DFT results

F_i in amorphous InGaZnO₄, mean across sites, E_F at CBM, reservoir ½F₂ / DD-PBE0 (remark: a learned potential made the glass; not checked against measurements) / energy of formation for charge state -1: -3.58 eV
atomic O adsorbed on α-cristobalite SiO2(101) with 4.9 NH2 per nm², coverage of 0.61 × 10¹⁴ cm⁻² / r2SCAN+rVV10 (remark: the surface is metastable, as it has a lower form; at best metastable, as a reacted form is lower in r2SCAN+rVV10) / Q_Bader(adsorbate), net: -0.74 e / vacuum energy level shift on adsorption: 0.41 eV / absolute net spin population of the adsorbate from Hirshfeld analysis: 0.00 μB